DFT results

YSc2In3 (space group #123) / optB86b-vdW (remark: doubtful: it includes the strain energy of another functional's geometry) / E_f: -0.48 eV/atom
YIr3B2 (space group #191) / RPA@r²SCAN / E_f: -0.70 eV/atom
LaFeCo2 (space group #166) / optB86b-vdW (remark: doubtful: it includes the strain energy of another functional's geometry) / E_f: -0.01 eV/atom
LiHgBr3 (space group #12) / optB88-vdW / E_f: -1.26 eV/atom
CaSn2Br6 (space group #166) / LDA / E_f: -1.59 eV/atom
Ga2AlPSb2 (space group #119) / OFR2 / E_f: 0.09 eV/atom
AlTaO4 (space group Cmmm) / RPA@r²SCAN / E_f: -3.14 eV/atom
Sr2Ag3Al (space group Cm) / LDA / E_f: -0.29 eV/atom
Na2GeN2 (space group #139) / PET-OMat-S (machine-learned potential) / E_f: 0.07 eV/atom
Ga3AlN2P2 (space group Amm2) / WC / E_f: -0.36 eV/atom
Au2CuPSe4 (space group #82) / PBEsol / E_f: 0.02 eV/atom
Ti3AuN (space group Pm-3m) / LDA / E_f: -1.24 eV/atom